DFT results

crystal, symmetry, system, method, EA [eV]
NaH3Se2O6 (sodium trihydrogen selenite), "P2_1/c, monoclinic", "(001) face, O-terminated, with HSe beneath, from the bulk band edges", HSE06, 1.40
TiSnS3, "Pnma, orthorhombic", "(101) face, Sn-terminated, with S and S beneath, from the bulk band edges", r2SCAN+rVV10, 4.48
ZnMn2F6, "P4_2/mnm, tetragonal", "(100) face, terminated by 3 F, with ZnMn2 beneath, from the bulk band edges", r2SCAN+U, 3.87
MgNb2S4, "Pnnm, orthorhombic", "(010) face, terminated by half a layer of Mg, with 2 S beneath, from the bulk band edges", HSE06, 1.46